First-principles data

| crystal | system | theory | remark | result |
|---|---|---|---|---|
| clean (110) facet of W | reaction C4H11OSi* → CH3* + C3H8OSi* at a full inhibitor layer of methoxytrimethylsilane (bound by SiMe3(OMe) → SiC4H11O* + ½ H2; 2.7 per nm²), 1.48 nm² cell | optB88-vdW//r2SCAN+rVV10 | r2SCAN+rVV10 missed its lab check on layers' densities and losses; other bonds change too; some of the layer's molecules broke further as it was packed; the products may lie far above their lowest places | ΔE_rxn to the adsorbed products -1.31 eV |
| clean TiN(100) | dicarbonyl(cyclopentadienyl)(ethyl)ruthenium adsorbed on a full inhibitor layer of acetic acid (bound by AcOH → C2H3O2* + ½ H2; 5.6 per nm²), 1.78 nm² cell | transition-state theory on optB88-vdW//r2SCAN+rVV10 | not checked against measurements; with estimated vibrations | 150 °C rate constant for desorption as the intact molecule, as log10(k/s⁻¹) 12.3 |
| bare NiSi(010) slab cut from the Pnma cell with b as its shortest edge | reaction MoO2Cl2 → MoOCl2* + O*, 1.13 nm² cell | r2SCAN+rVV10 | this method missed its lab check on barriers; other bonds change too; the slab has a lower form | apparent activation energy relative to the separated reactants -2.45 eV |
| bare amorphous Al2O3 | reaction Ru(dmbd)(CO)3 → Ru(dmbd)(CO)2* + CO (Ru(dmbd)(CO)3 = tricarbonyl(2,3-dimethylbutadiene)ruthenium), 1.11 nm² cell, gas at 10 Pa | transition-state theory on r2SCAN+rVV10 | one patch of a glass that a learned potential made | Arrhenius desorption energy E_des of the gaseous product, T = 250 °C 0.28 eV; log10 of the prefactor of desorption of the gaseous product in s⁻¹ at 250 °C 15.6; log10 of the desorption rate constant of the gaseous product in s⁻¹ at 250 °C 12.9 |
| H-passivated 4H-SiC(0001) with one H atom per top-layer Si | reaction Si-H* + Mo(PhEt)2 → Si-Mo(PhEt)(PhEt·H)* (Mo(PhEt)2 = bis(ethylbenzene)molybdenum), 0.98 nm² cell | r2SCAN+rVV10 | this method missed its lab check on barriers; a higher saddle may lie on the way; a lower path may exist; a structure isn't fully relaxed; crowded by its periodic images; on the hexagonally stacked one of this polytype's two terraces; other bonds change too | apparent activation energy relative to the separated reactants 2.46 eV |
| clean (0001) facet of Ru | tetrakis(dimethylamido)hafnium adsorbed on a full inhibitor layer of butyl(dimethylamino)dimethylsilane (bound by SiMe2(nBu)(NMe2) → SiC8H20N* + ½ H2; 1.9 per nm²), less one molecule per cell,, 1.57 nm² cell | r2SCAN+rVV10 | the inhibitors move aside, over an unknown barrier | nearest-neighbor distance from the molecule's N to surface Ru 2.17 Å; nearest-neighbor distance from the molecule's Hf to surface Ru 2.76 Å; height of the precursor Hf atom above the topmost heavy atom of the undisturbed layer -4.5 Å; net QTAIM (Bader) charge of the adsorbed species -0.03 e |
| bare TiSi₂ (C54) (001) | H2 adsorbed on a full inhibitor layer of butanethiol (bound by BuSH → C4H9S* + H*; 5.1 per nm²), 1.57 nm² cell, gas at 10 Pa | transition-state theory on rev-vdW-DF2//r2SCAN+rVV10 | r2SCAN+rVV10 missed its lab check on layers' densities and losses; the slab has a lower form | lg θeq for molecular adsorption at 250 °C, with no reactions considered -7.0 |
| amorphous Si3N4 with 4.3 NH2 and 4.3 NH per nm² | H2O adsorbed on a full inhibitor layer of octylphosphonic acid (bound by OctPO3H2 + NH2* → PC8H18O3* + NH3; 4.3 per nm²), 1.16 nm² cell | r2SCAN+rVV10 | this method missed its lab check on layers' densities and losses; one patch of a glass that a learned potential made; the slab has a lower form | adsorption energy for molecular (undissociated) adsorption, negative if favourable -0.26 eV |